| formula | case | theory | remark | ε(+2/+3) − E<sub>v</sub> [eV] | ε(+1/+2) − E<sub>v</sub> [eV] | ε(-1/+1) − E<sub>v</sub> [eV] |
|---|---|---|---|---|---|---|
| amorphous La<sub>2</sub>O<sub>3</sub> with one added Rh atom | ground-state site in each structural model, averaged over models | r2SCAN meta-GGA | not checked against measurements; a learned potential made the glass | 0.78 | 1.30 | 2.36 |